When calcium nitride chloride in P-3m1 is calculated with DFT-PBE, the density is 2.759 g/cc, the average nearest-neighbor distance is 2.584 Å, the a is 3.616 Å, the cell parameter along the c axis is 6.890 Å and the mean Cl-site bond distance (CN = 6) is 3.023 Å.
When CaLuAl4Ge4 in P2/m is calculated with DFT-PBE, the average volume per atom is 21.1 Å³ per atom.